[PET-OMat-S (machine-learned potential)] Ta4Nb2CN2 (C2): GH = 106.3 GPa, VRH Young's modulus = 280.4 GPa, highest zone-center phonon frequency of the computed cell = 670.2 cm^-1, mixing energy relative to Ta6CN2 and Nb6CN2 in the P-31m structure = 1.059 meV atom⁻¹, VRH Poisson's ratio = 0.319, longitudinal sound velocity vl (polycrystalline) = 5.603 km/s